First-principles data

## Ca1 Ga1 Rh1 Y1 (space group Amm2)
PET-OMAD-S (machine-learned potential) results
cell volume per atom: 22 Å^3/atom